DFT results

* Nb-doped Σ5 (001) twist grain boundary in fcc Rh, 0.72 nm² per solute atom: DFT (PBEsol) (remark: the same calculation in r2SCAN missed its lab check) solute binding energy at the most stable site relative to a substitutional site in bulk Rh, negative if bound -0.20 eV